First-principles data

a-Ga2O3, O atom (of a hydroxyl; neighbours Ga at 1.88 Å (which has 4 O), Ga at 1.96 Å (6 O); H at 0.978 Å; 0.98 Å from the defect) at interstitial H (charge +1; as a hydroxyl; nearest metals Ga at 2.4 Å, Ga at 2.5 Å, Ga at 2.5 Å, Ga at 2.6 Å and Ga at 3.0 Å)
functional: HSE06 on r²SCAN geometries
remark: such values missed their lab check; a learned potential made the glass; the sign means little, as η is near 1
NQCC C_Q for ¹⁷O: 6.42 MHz
ηQ: 0.78